First-principles data

Within spline MEAM (force field), hexagonal close-packed Ti is found to have an elastic constant C44 of 55.00 GPa. Experiment gives it a C44 of 46.7 GPa (hexagonal, single crystal, 293 K). Within MACE-MPA-0 (machine-learned potential), rhombohedral Si5C3Ge2 in R3m, rhombohedral is found to have an elastic constant C44 of 36.31 GPa. Within r2SCAN, cubic Mo in Im-3m, cubic is found to have an elastic constant C44 of 102.6 GPa. Experiment gives it a C44 of 110 GPa (bcc, single crystal, 298 K). Within PET-MAD-S 1.6+D3(BJ) (machine-learned potential), tetragonal MgScSe2I in I-4m2, tetragonal is found to have an elastic constant C44 of 13.29 GPa, a Poisson's ratio (Hill average) of 0.348, a longitudinal speed of sound in a polycrystal of 4.022 km/s, a transverse speed of sound in a polycrystal of 1.940 km/s and an elastic Debye temperature of 211.4 K.